Simulation summary

Compound & Symmetry & System & Theory & Result \\
\hline
rocksalt radium sulphide & - & - & GGA-PBEsol & average high-frequency dielectric constant 4.863; polarization-averaged long-wavelength refractive index 2.205; signed birefringence (nε − nω) 0.000 \\
In5NP3As & Imm2 & -1% uniaxial strain along [100] & r2SCAN+D3(BJ) & V/N 23.4 Å3/atom \\
hexagonal Ti3SiN2 & P6_3/mmc & - & r²SCAN & N(E) within ~0.4 eV of EF 0.378 states/eV per atom \\
tetragonal ScAlN2 & I4_1/amd & - & GGA-PBEsol & lattice parameter a 4.355 Å; lattice parameter c 8.352 Å; ρ_calc 4.191 g/cm^3; mean distance to the closest neighbouring atom 2.037 Å; shortest center-to-vertex distance in the Al coordination polyhedron 1.990 Å; longest center-to-vertex distance in the Al coordination polyhedron 2.180 Å \\